* rhombohedral Pb2ZrTiO6 in R3m, Ag atom occupying a Ti lattice site: DD-RSH-CAM distance from the Ag atom to its nearest neighbour, O (charge -1) 2.10 Å, displacement of the Ag atom from the lattice site (charge -1) 0.10 Å, distance from the Ag atom to its nearest neighbour, O (charge -2) 2.10 Å, displacement of the Ag atom from the lattice site (charge -2) 0.02 Å, distance from the Ag atom to its nearest neighbour, O (charge -3) 2.12 Å, displacement of the Ag atom from the lattice site (charge -3) 0.55 Å
* cubic Dy2O3 in Ia-3, Ag interstitial defect: DD-RSH-CAM (remark: the guest may have taken a host atom's site) distance from the Ag atom to its nearest neighbour, O (charge -1) 2.22 Å
* rhombohedral YOF, Ag atom occupying an Y lattice site: r2SCAN distance from the Ag atom to its nearest neighbour, O (charge +2) 1.96 Å, displacement of the Ag atom from the lattice site (charge +2) 0.88 Å, distance from the Ag atom to its nearest neighbour, O (charge -4) 2.57 Å, displacement of the Ag atom from the lattice site (charge -4) 0.86 Å
* ferroelectric LiNbO3 in R3c, Ag interstitial defect: HSE06 (remark: the guest may have taken a host atom's site; this charge state isn't settled) distance from the Ag atom to its nearest neighbour, O (charge +3) 2.14 Å, distance from the Ag atom to its nearest neighbour, O (charge +2) 2.10 Å, distance from the Ag atom to its nearest neighbour, O (charge +1) 2.19 Å, distance from the Ag atom to its nearest neighbour, O (charge 0) 2.19 Å, distance from the Ag atom to its nearest neighbour, O (charge -1) 2.19 Å